At the r2SCAN level, an Ti-terminated rock-salt TiN(111) barrier layer of 7 atomic planes between bcc Mo(110) leads (listed bottom to top, 10:9:10 surface-cell match, strain ≤ 0.9%, close-packed rows parallel) (remark: an idealized interface) shows a bottom Mo net Bader charge per unit interface area of -6.0 e/nm², a Bader charge per area on the TiN (positive = electron deficit) of 11.9 e/nm² and an upper molybdenum net Bader charge per unit area of -6.0 e/nm².
At the r2SCAN level, an H at an O vacancy site in amorphous Ga Zn oxide with Ga and Zn in the atomic ratio 2:1 (defect charge +1, H bridging two Ga at 1.79 and 1.79 Å, H to nearest O 2.49 Å) (remark: a learned potential made the glass; this method's wavenumbers just missed their lab check) shows a highest harmonic wavenumber of H of 1237 cm^-1 and a Bader charge of the hydrogen atom of -0.48 e.
At the HSE06-D3(BJ)//r²SCAN+rVV10 level, the reaction Al(OCH3)3* + 3 H* (on O) → Al vacancy holding 3 H + Al(OCH3)3(g) at a top Al atom (originally bonded to 3 O) on bare α-Al2O3(0001) (1.37 nm² cell) (remark: not checked against measurements) shows an energy cost of releasing the etch product from the surface into the gas phase of 6.34 eV.
At the rev-vdW-DF2//r²SCAN+rVV10 level, the etch step (*Si)(*SiH)2SiF + HF(g) → (*Si)(*SiH)SiF2 + *SiH2 (HF breaking the Si-Si chain bond) on Si(110):H (1 H per top Si) (supercell cross-section 1.25 nm²) (remark: r2SCAN+rVV10 missed its lab check on barriers) shows an activation barrier relative to the adsorbed reactants of 1.75 eV, an ETS (relative to separated reactants) of 1.48 eV and a backward activation energy Ea,b of 1.75 eV.
According to HSE06 on r²SCAN+rVV10 geometries, P21/c Hf0.5Zr0.5O2 with 6.25% of the cations replaced by Ca, charge-balanced by O vacancies at 3.12% site concentration (fully relaxed, single Hf15Zr15Ca2O62 SQS) (remark: not checked against measurements) has a calculated band gap (counting any defect levels) of 5.30 eV.
At the LDA level, r-TiO2 (rutile phase) ((100) film strained 50% of the way to the lattice of SnO2, space group Pnn2, the ideal rutile cell's axes, single domain at 0 K and fixed strain) (remark: the same calculation in r2SCAN+rVV10 missed its lab check; the cell is polar, so this may be a frozen ferroelectric's response; undoped rutile TiO2 comes out much too soft) shows a ΔD/(ε0 ΔE) normal to the film between E = ±1 MV/cm of 95.6, a through-thickness polarization induced by a 1 MV/cm field of 8.37 μC/cm2 and an energy density ∫E dP on charging to 1 MV/cm along the surface normal of 4.21 J/cm³.
At the r²SCAN-D4//ωB97X-D3(BJ) level, the gas-phase abstraction Ta((CH3)3CN)(N(CH3)2)3 + H → Ta((CH3)3CN)(CH3NCH2)(N(CH3)2)2 + H2 (remark: the same calculation in ωB97M-V missed its lab check on transition metals' reaction enthalpies) shows a molar reaction enthalpy ΔrH at T = 298 K of -72.6 kJ mol⁻¹.
At the LAK + Landauer transport level, the Σ19 (532)[-111] symmetric tilt grain boundary in rock-salt TiN (remark: the same calculation in r2SCAN missed its lab check on pure metals' clean boundaries) shows a specific resistance of 1.28 fΩ m², a mean electron reflectivity of 62.1 % and a specific Landauer conductance (per unit area) of 0.4861 ×10¹⁵ S/m².
According to r²SCAN+rVV10, an isolated slab with 6 metal-atom layers built from bulk P21/c Hf0.5Zr0.5O2 in the (100) orientation (Hf and Zr ordered on alternate planes, bare slab with its in-plane cell relaxed, areas taken before relaxation) (remark: not checked against measurements) has an avg. cation Bader charge, cation layer no. 1 from surface, avg. of both faces of 2.57 e, an avg. cation Bader charge, cation layer no. 2 from surface, avg. of both faces of 2.65 e and an avg. cation Bader charge, cation layer no. 3 from surface, avg. of both faces of 2.66 e.
At the r²SCAN+rVV10//rev-vdW-DF2 level, H atom transfer from adsorbed CHCHCHCCH to the Si-terminated NbSi2(10-12) surface, leaving CHCCHCHC* (remark: the same calculation in rev-vdW-DF2 missed its lab check) shows a forward activation barrier from the adsorbed reactant of 0.91 eV.
According to RPBE, BeTa2 (I4/mcm, No. 140) (remark: not checked against measurements) has a total Fermi surface area, summed over both spins of 25.8 Å⁻², a ⟨vF⟩ of 4.12 ×10⁵ m/s and a g(EF), electronic density of states per atom at the Fermi level of 0.652 states/(eV atom).
At the transition-state theory on rev-vdW-DF2//r²SCAN+rVV10 (no better than guessing on published processes) level, the initial uptake of HfCl4 after the inhibitor pyrrole (100 Pa; a full layer wherever it stays) on clean Cu(111) compared with amorphous SiO2 with an OH density of 4.1 nm⁻² (partial pressure of the precursor: 10 Pa) (remark: this method missed its lab check on sticking probabilities; first steps on ideal surfaces, not a film's selectivity; one patch of a glass that a learned potential made; the limits are for a further step that takes 1 s or no time; the slab has a lower form; this approach missed its lab check on selectivity; uptake on Cu(111) is rough; uptake on SiO2 is rough) shows a lower limit of log_10[R_uptake(Cu(111))/R_uptake(SiO2)] at 150 °C of -8.7, a lower limit of log_10[R_uptake(Cu(111))/R_uptake(SiO2)] at 250 °C of -9.8, a lower limit of log_10[R_uptake(Cu(111))/R_uptake(SiO2)] at 350 °C of -10.1, an upper bound of log_10(r_Cu(111)/r_SiO2), r = uptake rate, at 150 °C of 0.1, an upper bound of log_10(r_Cu(111)/r_SiO2), r = uptake rate, at 250 °C of 0.4 and an upper bound of log_10(r_Cu(111)/r_SiO2), r = uptake rate, at 350 °C of 0.9.
According to binary-encounter-Bethe (BEB) theory on Hartree-Fock orbitals with an ωB97M-V threshold, gaseous NHEt (name: ethylaminyl radical) (remark: not checked against measurements; its ionization threshold is unsure) has an electron energy E_max at peak ionization cross section of 79 eV.
At the r2SCAN level, V_N in a TiN(001)/m-HfO2(010)/TiN(001) stack (interface 1, first electrode layer from the oxide, 5 titanium neighbours, N = 9.4×10¹³ cm⁻²) (remark: one site in one model; only its sign was checked against measurements) shows a ΔΦB,n (> 0 when the effective work function increases) of -0.07 eV.
According to ωB97M(2)//PBE0-D3(BJ), the gas-phase reaction Ru(thd)2(CO)2 + NH3 → Ru(NH2)(thd)(CO)2 + Hthd (thd: 2,2,6,6-tetramethyl-3,5-heptanedionato) (remark: not checked against measurements) has a ΔH(298 K) of reaction of 156.7 kJ mol⁻¹.
At the LAK on r²SCAN geometries level, a Zn atom (bonded to 4 O; 3.71 Å from the defect) at an O vacancy holding two H (charge +2; as one H on metal and a hydroxyl; the missing O was bonded to 3 In and 1 Ga; nearest metals In at 2.1 Å, In at 2.2 Å, Ga at 2.3 Å, In at 2.4 Å and Ga at 3.4 Å) in am-InGaZnO4 (remark: such values missed their lab check; a learned potential made the glass) shows a ⁶⁷Zn NMR quadrupolar coupling parameter C_Q of 16.9 MHz.